- Rh$_4$Ni (I4/m), external pressure of 2.5 GPa: HSE volume 13 Å³/atom
- HgZn2S2Te (P3m1): HISS volume 24 Å³/atom
- CsSiS$_3$ (P-1): optB88-vdW volume 28 Å³/atom
- FePt$_2$Ni (P4/mmm), +0.5% (001) biaxial strain: GGA-PBEsol volume 13 Å³/atom